Calculated properties

We ran r2SCAN ΔSCF on interstitial H neighboring interstitial F in monoclinic zirconia in P2₁/c (charge 0, atom: Zr with 7 O at 2.06 to 2.37 Å and 1 F at 2.35 Å, 2.4 Å from the defect) (remark: such values missed their lab check, which had only other elements) and found that its Zr 3d binding energy shift with respect to the pristine bulk is 0.29 eV, its initial-state component of the zirconium 3d XPS chemical shift, referenced to the defect-free host is 0.33 eV and its final-state contribution to the Zr 3d core-level shift relative to the perfect crystal is -0.04 eV.